Calculated properties

## AlH(CH3) on Al-terminated Al3Ti(110) with 6.4 I atoms per nm² preadsorbed, 1.4 nm² of surface per periodic cell
rev-vdW-DF2 results
remark: a pose with a barely broken bond is lower; an adsorbed state may be short-lived; the layer has a lower arrangement that the search missed
shortest bond from adsorbate H to surface Al: 1.82 Å
Al-C bond length within the adsorbate: 1.95 Å
C-H bond length within the adsorbate: 1.10 Å
Al-H bond length within the adsorbate: 1.65 Å

## interstitial O near the interface of orthorhombic Hf0.5Zr0.5O2(100) on amorphous SiO2, 1.3 Å into the amorphous SiO2 from interface 1, bonded to 1 O + 1 Si at charge 0, bonded to 1 Hf + 1 Si at charge -2
TASK results
remark: one site in one model; the same calculation in HSE06 missed its lab check
effective correlation energy U (charge -1): -1.13 eV